Calculated properties

Crystal	Space group	Case	Theory	Remark	Surface energy σ [J/m²]
Rb2HgZn2GeTe6	P21	(10-1) surface	r²SCAN+rVV10	-	0.1
Y3Pt3InSb2(010) slab	Imm2	-	DFT-r2SCAN	-	1.1
MoB2O6(001) slab	C2	-	DFT-r2SCAN	perhaps lowered by a distortion	0.4
Cu2MnSnO4(100) slab	P2/m	-	r²SCAN+U	may be polar	0.9
Bi2OI4(1-10) slab	P-1	-	r²SCAN+rVV10	-	0.2
Pb2Bi2Ti4O13(100) slab	Imm2	-	DFT-r2SCAN	-	0.8
PbW2Re2O12(100) slab	Fmmm	-	DFT-r2SCAN	-	0.8
Ti7Fe17Si8(111) slab	Fm-3m	-	DFT-r2SCAN	-	2.7